PbSbO2I in Cmcm / MACE-MPA-0 (machine-learned potential) / polycrystalline shear modulus in the Voigt-Reuss-Hill approximation 16.93 GPa / Hill-averaged Young's modulus 44.42 GPa / Poisson's ratio νH in the Hill approximation 0.312 / longitudinal wave speed cL in a polycrystal 2.954 km/s / vt (polycrystal) 1.544 km/s / Debye temperature derived from elastic moduli 181.3 K